First-principles data

When the Ir3Si(001) (I4/mcm)/terbium(10-10) (P6_3/mmc) interface is calculated with r2SCAN+rVV10, the work per unit area to separate the interface into two free surfaces is 4.79 J/m^2, the d_min (film–substrate) is 2.56 angstrom and the work function difference (film minus the substrate) is 1.91 eV. We ran r2SCAN+rVV10 on the Hf5Te4(100) (I4/m)/tellurium(10-10) (P3_121) interface, lattice match 2 (remark: this method failed a lab check: work of separation) and found that its work per unit area to separate the interface into two free surfaces is 1.08 J/m^2. When the Co2FeGa(100) (Fm-3m)/beryllium oxide (10-10) (P6_3mc) interface is calculated with r2SCAN+rVV10 (remark: this method failed a lab check: work of separation), the work per unit area to separate the interface into two free surfaces is 1.32 J/m^2. We ran r2SCAN+rVV10 on R-3c Cr2O3(0001) on P63/mmc MoSe2(0001) and found that its work per unit area to separate the interface into two free surfaces is 0.496 J/m^2, its d_min (film–substrate) is 2.74 angstrom and its interface dipole is 0.0468 eV. When the lanthanum bismuthide (100) (Fm-3m)/lutetium nitride (100) (Fm-3m) interface is calculated with r2SCAN+rVV10 (remark: this method failed a lab check: work of separation), the work per unit area to separate the interface into two free surfaces is 0.964 J/m^2. We ran r2SCAN+rVV10 on the scandium(III) telluride (001) (Fddd)/NdPdBi(110) (F-43m) interface and found that its work per unit area to separate the interface into two free surfaces is 0.997 J/m^2, its d_min (film–substrate) is 2.73 angstrom and its interface dipole is 0.883 eV. When the V3B2(201) (P4/mbm)/triiron silicide (110) (Fm-3m) interface is calculated with r2SCAN+rVV10, the work per unit area to separate the interface into two free surfaces is 5.24 J/m^2, the d_min (film–substrate) is 2.03 angstrom and the work function difference (film minus the substrate) is -0.244 eV. When the AuSn4(010) (Ccce)/molybdenum phosphide (10-10) (P-6m2) interface, lattice match 2 is calculated with r2SCAN+rVV10, the work per unit area to separate the interface into two free surfaces is 1.18 J/m^2, the d_min (film–substrate) is 2.51 angstrom and the work function difference (film minus the substrate) is -1.13 eV. When the CaTi2O4(001) (Cmcm)/V2B3(010) (Cmcm) interface is calculated with r2SCAN+rVV10, the work per unit area to separate the interface into two free surfaces is 3.29 J/m^2, the d_min (film–substrate) is 1.90 angstrom and the work function difference (film minus the substrate) is -1.28 eV. When the ditantalum nitride (10-10) (P-31m)/LaMg(110) (Pm-3m) interface is calculated with r2SCAN+rVV10, the work per unit area to separate the interface into two free surfaces is 2.90 J/m^2, the d_min (film–substrate) is 2.23 angstrom and the work function difference (film minus the substrate) is 0.889 eV. We ran r2SCAN+rVV10 on P42/mnm MoO2(100) on Pm-3m FeNi3(110), fit 2 and found that its work per unit area to separate the interface into two free surfaces is 1.93 J/m^2, its d_min (film–substrate) is 1.86 angstrom and its work function difference (film minus the substrate) is 1.87 eV. When the indium arsenide (111)A (F-43m)/boron nitride (0001) (P6_3/mmc) interface, lattice match 2 is calculated with r2SCAN+rVV10, the work per unit area to separate the interface into two free surfaces is 0.357 J/m^2, the d_min (film–substrate) is 3.32 angstrom and the interface dipole is 0.507 eV. We ran r2SCAN+rVV10 on the Hf3AlN(010) (Cmcm)/cadmium telluride (110) (F-43m) interface (remark: this method failed a lab check: work of separation) and found that its work per unit area to separate the interface into two free surfaces is 2.11 J/m^2. When the Pd5B2(100) (C2/c)/Bi2GeTe4(0001) (R-3m) interface is calculated with r2SCAN+rVV10 (remark: this method failed a lab check: work of separation), the work per unit area to separate the interface into two free surfaces is 1.30 J/m^2. We ran r2SCAN+rVV10 on the Mn2Au(001) (I4/mmm)/barium hydride bromide (001) (P4/nmm) interface (remark: this method failed a lab check: work of separation) and found that its work per unit area to separate the interface into two free surfaces is 0.526 J/m^2. We ran r2SCAN+rVV10 on Im-3m W(100) on Fm-3m Cs2ZrCl6(100) (remark: this method failed a lab check: work of separation) and found that its work per unit area to separate the interface into two free surfaces is 0.375 J/m^2. When the ditantalum boride (001) (I4/mcm)/lanthanum copper oxysulfide (001) (P4/nmm) interface is calculated with r2SCAN+rVV10 (remark: this method failed a lab check: work of separation), the work per unit area to separate the interface into two free surfaces is 2.67 J/m^2. We ran r2SCAN+rVV10 on Pnma BiF3(010) on Fm-3m GeTe(100), fit 3 and found that its work per unit area to separate the interface into two free surfaces is 0.324 J/m^2, its d_min (film–substrate) is 2.84 angstrom and its interface dipole is 0.0724 eV. We ran r2SCAN+rVV10 on the gold(110) (Fm-3m)/zinc silicon arsenide (101) (I-42d) interface (remark: this method failed a lab check: work of separation) and found that its work per unit area to separate the interface into two free surfaces is 1.33 J/m^2. When F-43m BP(100) on Pnma GeS(100) is calculated with r2SCAN+rVV10, the work per unit area to separate the interface into two free surfaces is 2.11 J/m^2, the d_min (film–substrate) is 1.83 angstrom and the interface dipole is 0.323 eV. When the copper zinc germanium sulfide (110) (I-42m)/copper niobium sulfide (110) (P-43m) interface, lattice match 3 is calculated with r2SCAN+rVV10, the work per unit area to separate the interface into two free surfaces is 0.943 J/m^2 and the d_min (film–substrate) is 2.22 angstrom. We ran r2SCAN+rVV10 on the lanthanum copper oxysulfide (102) (P4/nmm)/molybdenum trioxide (100) (Pnma) interface and found that its work per unit area to separate the interface into two free surfaces is 0.842 J/m^2, its d_min (film–substrate) is 2.47 angstrom and its interface dipole is -2.39 eV. When the BiTi8O7(010) (Cmmm)/titanium disilicide (111) (Fddd) interface is calculated with r2SCAN+rVV10, the work per unit area to separate the interface into two free surfaces is 1.52 J/m^2, the d_min (film–substrate) is 2.55 angstrom and the work function difference (film minus the substrate) is -1.34 eV. We ran r2SCAN+rVV10 on Pm-3m ErMg(110) on I-42m Cu2ZnGeS4(103), fit 3 (remark: this method failed a lab check: work of separation) and found that its work per unit area to separate the interface into two free surfaces is 2.66 J/m^2.